Computed values

C-site O complexed with H in the vicinity of the interface between SiO₂ and basal-plane 4H-SiC, 4.2 Å into the 4H-SiC from its (0001) silicon-face interface with SiO₂ (interface 1) by HSE06 (remark: one site in one model; this method missed its lab check) -> isotropic part of the 29Si hyperfine tensor at the atom with the largest spin, charge state 0 -441.3 MHz
V_O+H near the SiO₂/Si₀.₇₅Ge₀.₂₅(001) interface, with the Si₀.₇₅Ge₀.₂₅ strained to Si, depth in a-SiO₂ = 1.8 Å, relative to interface 1 by HSE06 (remark: one site in one model; its depth differs with its charge; this method missed its lab check) -> isotropic part of the 29Si hyperfine tensor at the atom with the largest spin, charge state 0 -424.5 MHz